Within DFT-PBEsol, the (101) surface of Zr2N [P42/mnm] is found to have a work function of 3.10 eV. The (101) face of tetragonal TaPt [P4/mmm, no. 123] was studied in DFT-r2SCAN, where its work function equals 4.87 eV. Within DFT-r2SCAN, the (100) surface of Ag3Sn4Se8 [C2/m] is found to have a work function of 4.92 eV. Within DFT-r2SCAN, the (10-10) face of CaCu5-type SrPt5 is found to have a work function of 3.24 eV. The (100) face of monoclinic Ca3CuAg [P21/m, no. 11] was studied in DFT-r2SCAN, where its work function equals 2.96 eV. Within DFT-PBEsol, the (210) face of B2 LiPd is found to have a work function of 3.77 eV. The (116) face of tetragonal DyNi2P2 [I4/mmm, no. 139] (NSP calculation) was studied in DFT-r2SCAN, where its work function equals 3.86 eV. The (010) face of orthorhombic Cu2SnTe3 [Imm2, no. 44] was studied in DFT-r2SCAN, where its work function equals 4.55 eV.